Simulation summary

At the r2SCAN-D4//ωB97X-D3(BJ) level, the gas-phase EI fragmentation AlHCl2 + e⁻ → [AlHCl]⁺ + Cl + 2e⁻ (remark: not checked against measurements) shows a thermodynamic threshold (T = 0 K) of 12.55 eV.
At the CCSD(T)//ωB97X-D3(BJ) level, the gas-phase dissociative electron attachment e⁻ + tBuOH → OtBu + H⁻ (parent molecule: tert-butanol) (remark: not checked against measurements) shows a thermodynamic threshold (T = 0 K) of 3.80 eV.
According to ωB97M-V//ωB97X-D3(BJ), the gas-phase dissociative ionization e⁻ + Si(iBu)F2 → SiF2⁺ + iBu + 2 e⁻ (remark: not checked against measurements) has a thermodynamic threshold (T = 0 K) of 12.29 eV.
At the CCSD(T)//ωB97X-D3(BJ) level, the polar dissociation of an isolated Te(CF3)Cl molecule to TeCl⁻ and CF3⁺ by electron impact (remark: not checked against measurements) shows a thermodynamic threshold (T = 0 K) of 8.78 eV.
According to ωB97M-V//ωB97X-D3(BJ), the gas-phase dissociative ionization e⁻ + (CH2SiCl2)2 → C2H3Cl4Si2⁺ (SMILES Cl[Si]1(Cl)[CH][Si](Cl)(Cl)C1) (rearranged) + H + 2 e⁻ (parent molecule: 1,1,3,3-tetrachloro-1,3-disilacyclobutane) (remark: not checked against measurements) has a thermodynamic threshold (T = 0 K) of 12.62 eV.
According to B2GP-PLYP-D3(BJ)//ωB97X-D3(BJ), the gas-phase dissociative ionization e⁻ + SiMe(CF3) → SiMe + CF3⁺ + 2 e⁻ (remark: not checked against measurements) has a thermodynamic threshold (T = 0 K) of 12.12 eV.
At the r2SCAN-D4//ωB97X-D3(BJ) level, the gas-phase dissociative electron attachment e⁻ + Nb(SH)4 → Nb(SH)3⁻ (rearranged) + SH (remark: not checked against measurements) shows a thermodynamic threshold (T = 0 K) of 0.41 eV.
At the B2GP-PLYP-D3(BJ)//ωB97X-D3(BJ) level, the gas-phase dissociative ionization e⁻ + HfF4(NCMe) → HfF3(NCMe) + F⁺ + 2 e⁻ (NCMe: acetonitrile) (remark: not checked against measurements) shows a thermodynamic threshold (T = 0 K) of 23.97 eV.